TiAgIn, thin (11-20)-oriented layer, around 9 angstroms thick, outermost silver swapped out for mercury by r²SCAN => calculated band gap Eg 0.0 eV
TaNb3Ni2Si4 (#8) by LDA => mean density of states in a window of roughly ±0.4 eV centred on EF 0.340 states/eV per atom